DFT results

At the r2SCAN+SOC level, Ag$_{2}$GeTeS$_{2}$ (#44) (remark: The undoped crystal's own electrons and holes change the coefficient by 10 μV/K or more up to 10¹⁸ per cm³ at 600 K and up to 10¹⁹ at 900 K, and the second set's often at heavier doping and lower temperature too. Those values, of which some even have their sign reversed, hang on the gap, and on giving electrons and holes the same relaxation time. r2SCAN usually makes a gap too narrow. HSE06 gives these bands a gap of 0.97 eV) shows an electrical conductivity per relaxation time σ/τ of the undoped material at 300 K of 0.00042 ×10¹⁸ per Ω m s, an electrical conductivity per relaxation time σ/τ of the undoped material at 600 K of 0.070 ×10¹⁸ per Ω m s and an electrical conductivity per relaxation time σ/τ of the undoped material at 900 K of 0.55 ×10¹⁸ per Ω m s. At the HSE06 level, CaMg$_{2}$Al$_{2}$N$_{4}$ (#8) shows a high-frequency dielectric constant ε$_{∞}$ of 4.59, a refractive index of 2.14, a linear birefringence of 0.052, an optical reflectivity at photon energies below E$_{g}$ of 0.132 and an electronic contribution to the polarizability of 14.0 Å³ per formula unit. According to r2SCAN+SOC, electrons in BaAl4O7 (C2/c) has a thermopower at 900 K for a doping level of 1e+18 cm⁻³ of -530 μV K⁻¹, a thermopower at 900 K for a doping level of 1e+19 cm⁻³ of -333 μV K⁻¹ and a thermopower at 900 K for a doping level of 1e+20 cm⁻³ of -152 μV K⁻¹. According to r²SCAN, K$_{3}$B$_{6}$O$_{10}$Br (#160) (at 600 K) has a third-order anharmonic force in classically sampled thermal configurations as a percent of the harmonic force of 17, a % of heat-carrying phonon scattering from 4ph processes of 29 and a percent of lattice heat conduction due to interband phonon tunneling of 40.